Computed values

We ran MGGAC on MgPd$_2$As in Pnma and found that its density of states within about 0.4 eV of the Fermi level is 0.328 states/eV per atom.
We ran DFT (LDA) on MgRh$_4$ZnGa$_2$ in P4/mmm and found that its density of states within about 0.4 eV of the Fermi level is 0.316 states/eV per atom.
When CaFAt in P4/nmm is calculated with PET-MAD-S 1.6+D3(BJ) (machine-learned potential), the lowest optical phonon at the zone centre (negative if imaginary) is 40.06 cm⁻¹.
When cotunnite PbCl$_2$ in Pnma is calculated with DFT-PBEsol, the formation energy is -1.18 eV per atom. As measured, PbCl2 (Pnma) has a formation enthalpy of -359.6 kJ/mol (PbCl2 structure).